DFT results

[HSE06 hybrid DFT] orthorhombic VNi2Si3 (#72) (remark: doubtful: it includes the strain energy of another functional's geometry): ΔHf = -0.25 eV per atom
[DFT-LDA] hexagonal Sn6PdSe2 (#189): electronic density of states near the Fermi level (within about 0.2 eV) = 0.424 states/eV per atom
[DFT (PBEsol)] monoclinic TiNb4 (#12): softest optical mode frequency at q = 0 (negative if unstable) = 93.11 1/cm
[r2SCAN meta-GGA] hexagonal Nb4GaC2As (#187): electronic density of states near the Fermi level (within about 0.2 eV) = 0.330 states/eV per atom
[DFT (PBEsol)] tetragonal Zr2FeIr (#123), spins up-up-down: electronic density of states near the Fermi level (within about 0.4 eV) = 0.744 states/eV per atom, spin polarization around the Fermi energy = 8.63 %, highest spin magnetic moment among all atomic sites = 1.256 μB
[HSE06 hybrid DFT] orthorhombic V2Pd2GeSi (#26), on the lattice of Ta2Pd2GeSi: electronic density of states near the Fermi level (within about 0.4 eV) = 0.404 states/eV per atom, spin polarization around the Fermi energy = -5.58 %, highest spin magnetic moment among all atomic sites = 2.280 μB
[MGGAC] FePt4Ni2Pd (Pm), on the lattice of FeCo4Ni2Pd: magnetic moment = 0.75 μB per atom
[AM05] tetragonal Na2GaH5 (#123), on the lattice of Na2AlH5: calculated direct band gap = 0.659 eV
[r2SCAN meta-GGA] tetragonal MnAu9Cu2 (#123), at 10 GPa: electronic density of states near the Fermi level (within about 0.4 eV) = 0.312 states/eV per atom, spin polarization around the Fermi energy = -19.96 %, highest spin magnetic moment among all atomic sites = 4.252 μB
[HSE06 hybrid DFT] kyanite (Al2SiO5), +2% biaxial strain in the (001) plane, other dimensions held (remark: doubtful: a label or description may not fit the structure that was computed): calculated direct band gap = 7.392 eV; vs experiment: unstrained Al2SiO5 (kyanite, P-1): band gap = 9.4 eV (300 K, normal-incidence specular reflectance)
[MS0] trigonal NbW2MoSe8 (#156) (remark: doubtful: it includes the strain energy of another functional's geometry): ΔHf = -0.61 eV per atom
[DFT (PBEsol)] rhombohedral PtPd2Ge4 (#166): electronic density of states near the Fermi level (within about 0.2 eV) = 0.351 states/eV per atom
[DFT-LDA] rhombohedral RbBiSTe (#160): calculated direct band gap = 1.365 eV
[SevenNet-l3i5 (machine-learned potential)] tetragonal ZrPd8 (#139): ΔHf = -0.42 eV per atom
[SevenNet-l3i5 (machine-learned potential)] trigonal Bi2STeH2 (#164): ΔHf = 0.12 eV per atom
[r2SCAN meta-GGA] tetragonal ZrNbNi2Si4 (#99): electronic density of states near the Fermi level (within about 0.2 eV) = 0.684 states/eV per atom
[SevenNet-l3i5 (machine-learned potential)] orthorhombic BaNiGe2 (#63): ΔHf = -0.49 eV per atom
[Hartree-Fock] cubic perovskite TlNiF3, -2% biaxial strain in the (110) plane: calculated bandgap = 11.17 eV
[DFT (PBEsol)] CuPt-ordered Ga2PAs (#160), at 1 GPa: hole conductivity effective mass (directional harmonic mean) = 0.147 m_e
[SCAN] rhombohedral LaLuAl2O6 (#155): conduction-band effective mass = 1.46 m_e
[r2SCAN-L] rhombohedral In2Ga2Al3Sb7 (#160): calculated direct band gap = 0.270 eV
[MACE-MPA-0 (machine-learned potential)] Pt2Pb5 (R-3m): volume per atom = 28.0 A^3/atom
[DFT (PBEsol)] trigonal SnGe2SeTe2 (#164), +2% biaxial strain in the (11-20) plane: electronic density of states near the Fermi level (within about 0.2 eV) = 0.037 states/eV per atom, E_strain = 7.021 meV per atom, mean in-plane stress σ∥ (positive = tensile) = 2.168 GPa
[DFT (PBEsol)] cubic Pt6GaSn (#225), at 9 GPa: calculated bandgap = 0.00 eV
[revTPSS] tetragonal WNi4 (#87): calculated bandgap = 0.00 eV
[DFT (PBEsol)] orthorhombic AlGa (#38): ΔHf = 0.05 eV per atom
[MACE-MPA-0 (machine-learned potential)] rhombohedral In5N3As2 (#160) (remark: without LO-TO splitting): highest Γ-point phonon frequency = 522 1/cm
[TASK] tetragonal BSb (#136): hole conductivity effective mass (directional harmonic mean) = 0.236 m_e
[DFT (PBEsol)] tetragonal Cu5Cd2Al (#139): volume per atom = 13.7 A^3/atom
[DFT (PBEsol)] Ba3Zn2Sn2Pb2 (Cm): volume per atom = 32.4 A^3/atom
[DFT (PBEsol)] monoclinic CrZrN2 (#12), spins parallel: a-axis length = 10.22 angstrom, b-axis lattice constant = 3.101 angstrom, c-axis lattice parameter = 5.226 angstrom, density ρ = 6.946 g/cc, mean distance to the closest neighbouring atom = 2.079 angstrom
[PBEsol+DMFT] tetragonal LaRhNiSnSb (#129), -1% biaxial strain in the (100) plane: largest screened d-shell local moment in the paramagnetic phase = 0.147 μB, largest equal-time local magnetic moment of any d shell = 1.175 μB, quasiparticle mass enhancement 1/Z = 1.157